Calculated properties

| crystal | functional | remark | Schottky barrier height for electrons [eV] | Schottky barrier height for holes [eV] |
|---|---|---|---|---|
| tin monosulfide monolayer supported on ruthenium dioxide (110) | r2SCAN+rVV10 with HSE06 band edges | the sheet didn't stay whole; this method failed a lab check: a barrier's change between two contacts, against spectra | 1.19 | 0.948 |